Calculated properties

Within rev-vdW-DF2, the reaction CH3NC(CH)O* + O* → CH3NC(C)O* + OH* on Ru(10-11) (remark: this method missed its lab check) is found to have an activation barrier from the separately adsorbed reactants of 1.26 eV.